Computed values

When the (100) surface of orthorhombic Mo2 N1 in Pbcn (terminated by a half layer of N, with 2 Mo beneath) is calculated with DFT-r2SCAN, the outward shift δz of outer N atoms with respect to mid-slab is -0.28 Å.
When Be on B's site in BPS4 in I222 is calculated with DD-RSH-CAM (remark: further charges may be stable), the acceptor ionization energy (-1/0) is 1.03 eV and the (-1/0) level's depth below the conduction band minimum is 2.92 eV.
We ran r²SCAN with HSE06 band edges on a La_Ca center in monoclinic B2 Ba2 Ca1 O6 in C2/m (growth conditions giving the lowest defect formation energy) (remark: further charges may be stable) and found that its defect formation energy with EF halfway between the VBM and CBM is -0.55 eV.
When tetragonal Eu1 P2 Pd2 in I4/mmm is calculated with DFT-r2SCAN, the formation enthalpy is -0.98 eV atom⁻¹.